Computed values

At the BLYP level, 2D layered perovskite cesium antimony iodide shows a calculated minimum direct energy gap of 1.84 eV.
Experiment gives MgSiO3 (enstatite, Pbca) a band gap of 8.8 eV (300 K, normal-incidence specular reflectance). At the r²SCAN0 level, akimotoite (MgSiO3) [R-3] shows a calculated minimum direct energy gap of 9.86 eV.
In the lab, Rb3Sb2Br9 (P-3m1) shows an optical gap of 2.48 eV. According to mTASK, Rb3Sb2Br9 [P-3m1] (on the r2SCAN+rVV10 structure) has a calculated minimum direct energy gap of 2.62 eV.
According to r²SCAN, BaSi2O5 [Pnma] has a calculated minimum direct energy gap of 5.67 eV.